Task: estimate the PBEsol at r2SCAN's lattice result for Li on Ga's site next to Si on Ga's site in wurtzite GaN in P63mc (charge -1, Cs symmetry) (remark: further local modes may be missing).
Answer: shortest Si–N bond length at the defect 1.730 Å